Q: What does r2SCAN give for an In atom (bonded to 6 O; 2.60 Å from the defect) at interstitial H (charge +1; as a hydroxyl; nearest metals Zn at 2.4 Å, Zn at 2.5 Å, Zn at 2.5 Å, In at 2.6 Å and In at 2.7 Å) in amorphous In-Ga-Zn oxide (In:Ga:Zn = 5:1:3) (remark: not checked against measurements; a learned potential made the glass; the structure isn't a minimum in HSE06; includes a lasting rearrangement of the glass; without the cell's charged background, about 0.2 eV higher per unit of positive charge; with the core hole its sign may differ)?
A: The initial-state In 1s binding-energy shift (relative to its element's mean in the defect-free film) is 0.09 eV and the initial-state In 1s binding-energy shift (relative to the same atom without the defect) is 0.13 eV.

Q: What does r2SCAN give for B migration by the interstitial mechanism in Ta2C (P-3m1) (at the highest saddle for diffusion within the (001) plane, B next to 2 Ta)?
A: The vibrational energy ħω of B in the fixed host (lower of two modes across the path) is 39 meV and the vibrational energy ħω of B in the fixed host (higher of two modes across the path) is 143 meV.

Task: estimate the DD-r²SCAN + one-dimensional multiphonon theory with HSE06 coupling result for a Zn vacancy next to Ga on the Zn site in InGaZnO4 (P2/m) (no cation disorder, net spin moment per supercell 1 μB in charge state +2 and 0 μB in charge state +1) (remark: one charge is never the lowest (negative U); from an extrapolated curve; depends on where the coupling is taken; such values missed their lab check badly, and real capture can be far faster).
Answer: direct multiphonon capture cross-section at 300 K (hole capture at charge +1) 2.3e-18 cm²

Q: What does r²SCAN on r²SCAN+rVV10 geometries give for a Si atom (in SiH3; bonded to 3 H, and to N of the surface) of reacted Si2H6 (split into H5NSi (with NH2 from the slab, with no bond to the surface) and SiH3 (on Si)) on NH2- and H-passivated Si(100)-2×1 (one of each per dimer, NH2 lining one side of the row and H the other) (adsorption density 0.85 nm⁻²) (remark: other products may be lower)?
A: The Bader charge of Si (ground state) is 2.74 e, the Bader charge of Si (with the core hole, counting its charge) is 2.10 e and the adsorbate's gain of Bader electrons with the core hole (which overstates the charge transfer) is 0.58.